{"compound": "stibnite antimony(III) sulfide", "system": "point defect Ta_Sb (5-fold site), 1 of 16 replaced", "method": "r²SCAN", "remark": "doubtful: it includes the strain energy of another functional's geometry", "substitutional energy [eV]": -0.39}
{"compound": "NZnZr6", "space_group": "P-1, triclinic", "system": "point defect Bi_Zr (13-fold site), 1 of 18 replaced", "method": "vdW-DF3-opt2", "remark": "doubtful: it includes the strain energy of another functional's geometry", "substitutional energy [eV]": 0.20}
{"compound": "Sr3NBi", "space_group": "Pm-3m", "system": "As substituting for N, 1 in 7", "method": "HSE", "remark": "doubtful: it includes the strain energy of another functional's geometry", "substitutional energy [eV]": -0.08}
{"compound": "ordered In0.6Ga0.4P", "space_group": "C2, monoclinic", "system": "point defect Se_P (site 1 of 3), 1 of 15 replaced", "method": "r²SCAN+D3(BJ)-ATM", "substitutional energy [eV]": 0.74}
{"compound": "digallium pentatelluride", "space_group": "I4/m, tetragonal", "system": "point defect Pt_Te (4-fold site), 1 of 20 replaced", "method": "MACE-MPA-0 (machine-learned potential)", "substitutional energy [eV]": -0.28}
{"compound": "Ba2PtZn2", "space_group": "C2/m, monoclinic", "system": "point defect Pd_Pt, 1 of 6 replaced", "method": "r²SCAN", "substitutional energy [eV]": 0.61}
{"compound": "VSbO5", "space_group": "C2/c", "system": "Sn substituting for Sb, 1 in 4", "method": "r²SCAN", "substitutional energy [eV]": 1.34}
{"compound": "AgPd4Sr", "space_group": "F-43m, cubic", "system": "point defect Ba_Sr, 1 of 4 replaced", "method": "r²SCAN", "substitutional energy [eV]": 0.52}
{"compound": "B4CrFe2Mg", "space_group": "Pmmm, orthorhombic", "system": "point defect C_B (3-fold site), 1 of 16 replaced", "method": "MS1", "remark": "doubtful: it includes the strain energy of another functional's geometry", "substitutional energy [eV]": 2.36}
{"compound": "HgInAsSe", "space_group": "R3m", "system": "Cd substituting for In, 1 in 7", "method": "GGA-PBEsol", "substitutional energy [eV]": 0.82}
{"compound": "Rb2Se4Sn2Sr", "space_group": "C2/m, monoclinic", "system": "point defect I_Se (7-fold site), 1 of 12 replaced", "method": "N12", "remark": "doubtful: it includes the strain energy of another functional's geometry", "substitutional energy [eV]": 0.81}
{"compound": "AgBSe2", "space_group": "P1, triclinic", "system": "point defect Br_Se (site 2 of 4), 1 of 16 replaced", "method": "BEEF-vdW", "remark": "doubtful: it includes the strain energy of another functional's geometry", "substitutional energy [eV]": 1.21}
{"compound": "Y3Cu2Ga7", "space_group": "C2/m", "system": "Al substituting for Ga (7-fold site), 1 in 21", "method": "MACE-MPA-0 (machine-learned potential)", "substitutional energy [eV]": -0.06}
{"compound": "InRh2Si", "space_group": "P4/mmm, tetragonal", "system": "point defect Ag_In, 1 of 8 replaced", "method": "PET-OMat-S (machine-learned potential)", "substitutional energy [eV]": -0.25}
{"compound": "wurtzite magnesium telluride", "system": "point defect Re_Mg, 1 of 24 replaced", "method": "r²SCAN+D3(BJ)", "remark": "doubtful: it includes the strain energy of another functional's geometry", "substitutional energy [eV]": 5.59}
{"compound": "parkerite-type Bi2Rh3Se2", "system": "point defect Cl_Se, 1 of 8 replaced", "method": "r²SCAN", "substitutional energy [eV]": 0.07}